compound; symmetry; system; functional; DOS near EF (about ±0.4 eV) [states/eV per atom]
MgCu2Zn10; P-1; neutral Zn vacancy (14-fold site), 26-atom cell; DFT (LDA); 0.281